[r²SCAN+U+rVV10] Pb2Mn3Se3Br4 in C2/m: formation energy = -0.99 eV/atom
[r²SCAN+U] Bi1 O12 Tb1 V2 W2 in No. 7: formation energy = -2.50 eV/atom
[r²SCAN] VZn2 in P63/mmc: formation energy = -0.09 eV/atom
[r²SCAN+U] Hf3 O16 V4 in No. 2: formation energy = -2.89 eV/atom
[r²SCAN] O8 Ra6 Th1 in No. 225: formation energy = -2.85 eV/atom
[r²SCANh] tristrontium tungstate in No. 9: formation energy = -2.98 eV/atom
[vdW-DF3-opt2] Se1 Te3 Y1 in No. 129: formation energy = -0.86 eV/atom
[r²SCAN+rVV10] enargite-type copper thiophosphate: formation energy = -0.38 eV/atom
[r²SCAN] Au2 Na3 in No. 136: formation energy = -0.31 eV/atom
[r²SCAN] NaPt3O6 in Cmmm: formation energy = -0.86 eV/atom
[PBE0] ordered CaHf0.25Ti0.75SiO5 in No. 2: formation energy = -3.23 eV/atom
[HSE06] Al1 Ga1 O6 Te1 in No. 163: formation energy = -1.79 eV/atom